DFT results

formula & symmetry & system & method & result \\
\hline
Cs$_4$Pa$_3$O$_{10}$ & I4/mmm, #139 & at 300 K & r²SCAN & frequency below which phonons contribute 50% of κ$_L$ in 100 nm grains 86 cm⁻¹; frequency below which phonons contribute 90% of κ$_L$ in 100 nm grains 286 cm⁻¹ \\
Sr$_6$YRh(BO$_3$)$_6$ & R-3, #148 & at 300 K & r²SCAN & median mean free path Λ of thermal energy carriers 23 nm; median group velocity v$_g$ of the heat carriers 3.0 km/s; median τ$_{ph}$ (heat carriers) 6.1 ps \\